Computed values

Within HSE06 on r²SCAN geometries, an O atom (bonded to 3 In and 1 Zn; 3.28 Å from the defect) at interstitial H (charge +1; as a hydroxyl; nearest metals In at 2.5 Å, In at 2.6 Å, In at 2.7 Å, Zn at 2.9 Å and Ga at 3.2 Å) in a-InGaZnO4 (low density, 4.75 g/cc) (remark: such values missed their lab check; a learned potential made the glass) is found to have a quadrupole coupling C_Q of ¹⁷O of 3.35 MHz. Within ωB97X-D3(BJ), gaseous P(NCO)3⁻ (doublet, anion of: tris(isocyanato)phosphine) is found to have a shortest P-N distance (center to ligand) of 1.687 Å, a longest P-N distance (center to ligand) of 1.768 Å, a smallest N-P-N angle of 99 degrees and a largest N-P-N angle of 102 degrees. Ga on Mo's site in 3R-MoS2 (R3m) was studied in DFT-HSE06, where its distance from the Ga atom to its nearest neighbour, S (charge 0) equals 2.43 Å, its displacement of the Ga atom from the lattice site (charge 0) equals 0.01 Å, its distance from the Ga atom to its nearest neighbour, S (charge -1) equals 2.42 Å, its displacement of the Ga atom from the lattice site (charge -1) equals 0.01 Å, its distance from the Ga atom to its nearest neighbour, S (charge -2) equals 2.39 Å and its displacement of the Ga atom from the lattice site (charge -2) equals 0.02 Å. Within r²SCAN+rVV10, the reaction Si-C + H2O → Si-OH + H-C of one molecule with one Si-C bond in hydrogenated amorphous silicon carbide (SiC:H) with 42% H (modelled as Si40C44H60) (at one 1.92 Å bond picked for a low transition state, with the attacked Si bonded to 1 H and 3 C, and the leaving C to 4 Si at angles of 82°, 110° and 130° to the bond) (remark: this method missed its lab check on reaction energies; the glass is a bond-switching model) is found to have a reaction energy (from the free gas and the empty glass, negative if favourable) of -1.12 eV. Within RPBE ΔSCF on r²SCAN+rVV10 geometries, a surface Ni atom (bonded to 4 Si, and to Si of the adsorbate; level with the adsorbate-free surface's top heavy atom) beside reacted Si2H6 (split into H4Si2 (on Ni) and 2 × H (on Si)) on bare NiSi(010), in the setting Pnma, whose b is the shortest axis (coverage 0.89 per nm²) (remark: its lab check passed, but had no case like this; the thin slab distorts; the surface is metastable, as it has a lower form; its calibration, in a metal, may not carry over; other products may be lower) is found to have a core-level Ni 2p3/2 binding energy (from the Fermi level, calibrated to one measured line) of 853.29 eV. An O atom (neighbours Ga at 1.86 Å (which has 5 O), Ga at 1.87 Å (4 O), In at 2.18 Å (5 O)) in amorphous indium gallium zinc oxide with an atomic ratio of In:Ga:Zn = 1:3:2 (defect-free, melt-quenched sample 3, broadened by 1 eV, energy scale aligned to the experimental peak of ZnO) was studied in r²SCAN with half a core hole (remark: not checked against measurements; a learned potential made the glass), where its peak cross-section of the O K-edge absorption (1st of 4 peaks) equals 1.01 Mb, its peak cross-section of the O K-edge absorption (2nd of 4 peaks) equals 0.84 Mb, its peak cross-section of the O K-edge absorption (3rd of 4 peaks) equals 0.79 Mb and its peak cross-section of the O K-edge absorption (4th of 4 peaks) equals 0.43 Mb. The initial uptake of tricarbonyl(trimethylenemethane)ruthenium after the inhibitor acetic acid (100 Pa; a full layer wherever it stays) on bare Mo(110) versus amorphous SiO2 with 4.1 OH per nm² (precursor at 10 Pa) was studied in transition-state theory on optB88-vdW//r²SCAN+rVV10 (no better than guessing on published processes) (remark: r2SCAN+rVV10 missed its lab check on sticking probabilities; first steps on ideal surfaces, not a film's selectivity; one patch of a glass that a learned potential made; the limits are for a further step that takes 1 s or no time; the reference surface relaxed to a lower form; the slab has a lower form; this approach missed its lab check on selectivity; uptake on SiO2 may be too high), where its lower limit of log10 of the uptake rate on Mo(110) over that on SiO2 (150 °C) equals 9.5 and its upper limit of log10 of the uptake rate on Mo(110) over that on SiO2 (150 °C) equals 11.0. the gas-phase dissociative electron attachment e⁻ + SbMe2(iPr) → SbMe2 + iPr⁻ was studied in r²SCAN-D4//ωB97X-D3(BJ) (remark: not checked against measurements), where its thermochemical threshold energy at 0 K equals 2.40 eV. Within DFT-PBEsol, ZrO2 + 6.25 at.% Sc (cation basis), orthorhombic Pbca, antipolar, with 1.56% of O sites empty to balance the dopant charge (film constrained in plane to the (001) net of the polar phase, biaxially strained by +2%, own lowest-energy orientation, alloy modeled by one Zr30Sc2O63 SQS) (remark: not checked against measurements) is found to have a calculated band gap (counting any defect levels) of 3.5 eV. the gas-phase oxidative addition Ir(MeCp) + CH3CH2I → Ir(C2H5)(MeCp)I was studied in ωB97X-D3(BJ), where its reaction entropy at 298 K and 1 bar equals -190.5 J/(mol K) and its zero-point contribution to the reaction enthalpy equals 6.2 kJ/mol. Within rev-vdW-DF2//r²SCAN+rVV10, the reaction [C5HF6O2]* + HfCp(NMe2)3 → NMe2* + [C5HF6O2]Hf(C5H5)(NMe2)2* (HfCp(NMe2)3 = (cyclopentadienyl)tris(dimethylamido)hafnium) at a full inhibitor layer of hexafluoroacetylacetone (enol) (bound by Hhfac + OH* → C5HO2F6* + H2O; 2.5 per nm²) on OH-terminated amorphous HfO2 (6.7 OH nm⁻²) (supercell area of 1.19 nm²) (remark: not checked against measurements; from a constrained structure, not a true saddle; one patch of a glass that a learned potential made) is found to have a transition-state energy (relative to the separated reactants) of 3.77 eV and an activation barrier (from the adsorbed state) of 4.38 eV. Within DFT-HSE06, the N dopant at the O site of amorphous In-Zn-O with cation ratio In:Zn = 1:2 (O site initially coordinated by four In (2.11, 2.13, 2.26, 2.32 Å), Fermi level at the CBM, chemical potentials from ½N2 and ½O2) (remark: a learned potential made the glass; not checked against measurements, and a related check on crystals missed; a single hole may be bound too weakly; one site in one model) is found to have a formation energy (charge 0) of 4.99 eV. Gd at the B position (Gd_B) in h-BN (under the most favourable growth conditions for the dopant, Δμ_Gd = -2.83 eV and Δμ_B = -1.77 eV relative to the elemental phases) was studied in r²SCAN+rVV10 with HSE06 band edges (remark: not converged with the cell's size; an unsure finite-size correction; the guest's 4f shell is frozen; not checked against measurements), where its formation energy with Fermi level at valence band top (charge +2) equals 3.89 eV. Within HSE06 ΔSCF on r²SCAN+rVV10 geometries, a surface Si atom (bonded to 3 Si, and to Ti of the adsorbate; 0.2 Å above the adsorbate-free surface's top heavy atom) beside the adsorbed product of the step Si-H* + Ti(NMe2)4 → Si-Ti(NMe2)3* + HNMe2 on dimerized Si(100) (2×1) with a monolayer of H, one on each dimer atom (surface concentration Γ = 0.85 nm⁻²) (remark: its lab check passed, but had no case like this; the product may have lower forms) is found to have a core-level Si 2p3/2 binding energy (from the vacuum level of the adsorbate-free surface, calibrated to one measured line) of 103.59 eV and a core-level Si 2p3/2 binding-energy shift (relative to the substrate's own line) of -0.32 eV. the dissociation of BOF⁻ into BF and O⁻ in the gas phase was studied in ωB97M-V//ωB97X-D3(BJ) (remark: not checked against measurements; the ion is at best metastable), where its dissociation energy at 0 K equals 5.79 eV. Pt on Ge's site in diamond-cubic Ge (Fd-3m) (net spin 0 μB at charge 0 and 1 μB at charge -1) was studied in DFT-HSE06 (remark: the spin is unsure; the carrier changes its orbital on the way; such barriers missed their lab check, and real ones can be far lower), where its Marcus capture barrier (electron capture at charge 0) equals 0.06 eV. Within DFT-PBEsol, interstitial B at the 1/2⟨111⟩ screw dislocation in Ta (Im-3m, cubic) (1/2⟨111⟩ dislocation, line along ⟨111⟩, one defect every 8.5 Å along the dislocation) is found to have a distance from B to its nearest atom (in the bulk) of 2.09 Å and a Löwdin charge of B (in the bulk) of -0.80 e. Within CCSD(T)//ωB97X-D3(BJ), the gas-phase dissociation ZrF(OH) → ZrF + OH (remark: not checked against measurements; a ground state's spin is unsure) is found to have a bond dissociation energy at 0 K of 5.39 eV. Within PBE0-D3(BJ)//ωB97X-D3(BJ), the gas-phase ion-pair formation e⁻ + Hf(EtCp)(NMe2) → Hf(EtCp)⁺ + NMe2⁻ + e⁻ (remark: not checked against measurements; a ground state's spin is unsure) is found to have a thermochemical threshold energy at 0 K of 9.13 eV. Within rev-vdW-DF2, the formation of Co(acac)* and acac* from Co(acac)2* on Co(0001) (acac: acetylacetonate) (remark: this method missed its lab check; it probably has a faster way to split; only an estimate, as no saddle converged) is found to have an activation barrier from the adsorbed reactant of 1.21 eV and an energy of the transition state relative to the gas-phase reactant of -1.37 eV. Within PBEsol ΔSCF on r²SCAN+rVV10 geometries, a surface N atom (bonded to 5 Ti, and to C of the adsorbate; 0.1 Å below the adsorbate-free surface's top heavy atom) beside intact adsorbed CO2 on bare TiN(100) (coverage 0.86 per nm²) (remark: its lab check passed, but had no case like this) is found to have a core-level N 1s binding energy (from the Fermi level, calibrated to one measured line) of 397.99 eV and a core-level N 1s binding-energy shift (relative to the substrate's own line) of 0.56 eV. Within DD-PBE0, the F dopant at the O site of amorphous In-Ga-O with cation ratio In:Ga = 1:5 (Fermi energy set to the CBM, with respect to ½F2 and ½O2) (remark: a learned potential made the glass; not checked against measurements) is found to have a standard deviation over sites of the formation energy (charge +1) of 0.47 eV. the gas-phase reaction MoOF4 + Si(NH2)4 → Mo(OSi(NH2)3)(NH2)F4 (second reactant: a molecular model of an amino group; surface modeled: silicon nitride) was studied in ωB97X-D3(BJ), where its reaction entropy at 298 K and 1 bar equals -157.2 J/(mol K) and its zero-point contribution to the reaction enthalpy equals 5.3 kJ/mol. Within RPBE ΔSCF on r²SCAN+rVV10 geometries, a C atom (bonded to 3 H and Si; one of 3 alike) of intact adsorbed SiMe3(OMe) on clean Mo(110) (surface concentration Γ = 0.89 nm⁻²) (remark: not checked against measurements; the hole is probably overscreened in this small cell; a charge-transfer final state, so the main line may lie higher) is found to have a core-level C 1s binding-energy shift (relative to C bonded to 3 H and Si in gaseous SiMe3(OMe), after adding the adsorbate-free surface's work function) of 0.05 eV. MoAl12 (Im-3) was studied in RPBE//rev-vdW-DF2, where its harmonic enthalpy of formation at 298 K equals -0.112 eV/atom. CHOH* → HCO* + H* on Pt(111) was studied in optB88-vdW//rev-vdW-DF2 (remark: the same calculation in rev-vdW-DF2 missed its lab check), where its activation barrier from the adsorbed reactant equals 0.28 eV. Within transition-state theory on HSE06-D3(BJ)//r²SCAN+rVV10, MoO2Cl2 adsorbed on a full inhibitor layer of butanoic acid (bound by nPrCOOH + OH* → C4H7O2* + H2O; 3.4 per nm²) on OH-terminated amorphous SiO2 (4.1 OH nm⁻²) (supercell area of 1.45 nm²) (remark: not checked against measurements; one patch of a glass that a learned potential made; the slab has a lower form; with estimated vibrations) is found to have a Arrhenius activation energy of molecular desorption (400 °C) of 0.84 eV, a log10 of the rate constant of molecular desorption in s⁻¹ (250 °C) of 9.8, a log10 of the rate constant of molecular desorption in s⁻¹ (400 °C) of 11.7 and a log10 of the rate constant of molecular desorption in s⁻¹ (550 °C) of 12.8. wurtzite Al0.75Sc0.25N with Y on 8.33% of the cation sites ((0001) film at +1% biaxial strain, one quasi-random Al32Sc12Y4N48 cell) was studied in DFT-r2SCAN (remark: the same calculation in r2SCAN+rVV10 missed its lab check), where its optical permittivity perpendicular to c equals 5.03 and its optical permittivity along c equals 5.23. A Zn atom (neighbours O at 1.88, 1.99, 2.04 and 2.13 Å; nearest metal Zn at 2.75 Å; 5.11 Å from the defect) at an O vacancy (charge +1; the missing O was bonded to 2 Ga and 1 Zn; nearest metals Zn at 1.9 Å, Ga at 2.1 Å, Ga at 2.3 Å, Ga at 3.2 Å and Zn at 3.2 Å) in amorphous Ga-Zn oxide (Ga:Zn = 1:1) was studied in HSE06 on r²SCAN geometries (remark: a learned potential made the glass; it may ionize in a larger cell; this form is never the stable one in HSE06), where its net s spin on the atom (in its PAW sphere) equals 0.005 electrons, its net p spin on the atom (in its PAW sphere) equals 0.003 electrons and its net d spin on the atom (in its PAW sphere) equals 0.001 electrons. Interstitial O (O_i) diffusion in Ti (P6_3/mmc, hexagonal) was studied in RPBE on rescaled r²SCAN geometries (remark: the same calculation in r2SCAN missed its lab check on diffusivities), where its migration barrier for diffusion in three dimensions (without zero-point energy) equals 1.93 eV and its migration barrier for diffusion in three dimensions (with zero-point energy from r2SCAN) equals 1.91 eV. Ga at the Y position (Ga_Y) in YAG (Al5O12Y3) (Ia-3d, cubic) (chemical potentials referenced to the elemental phases) was studied in DFT-HSE06 (remark: a hybrid suits this metal reservoir poorly; not checked against measurements), where its formation energy with Fermi level at valence band top (charge -2) equals 16.45 eV. Interstitial La (La_i) diffusion in CuAu-I ordered In0.5Ga0.5As (an ordered alloy, path: the lowest for long-range travel within one plane, charge +3) was studied in DFT-r2SCAN (remark: a rival form or path lies close; not checked against measurements), where its migration barrier at a hydrostatic volume change of -1.5% equals 0.766 eV, its migration barrier at a hydrostatic volume change of +1.5% equals 0.750 eV, its migration barrier at -2% biaxial strain in the (001) plane equals 0.729 eV, its migration barrier at -1% strain under uniaxial stress along [100] of the tetragonal cell in the most favourable orientation equals 0.736 eV and its migration barrier at +1% strain under uniaxial stress along [100] of the tetragonal cell in the most favourable orientation equals 0.742 eV.